With PET-OMat-S (machine-learned potential), we obtain for Al2GeTe [I-42d, #122] a formation energy of -0.20 eV per atom.
Calculations on SnSc6Mg [P-6m2, #187] with PET-OMat-S (machine-learned potential) yield a volume of 23.4 Å³ per atom.
Calculations on AlZnAsS [R3m, #160] with PET-OMAD-S+D3(BJ) (machine-learned potential) yield a bulk modulus of 75 GPa.
With N12, we obtain for InLa2Ge [Amm2, #38] a density of states within about 0.4 eV of the Fermi level of 1.006 states/eV per atom.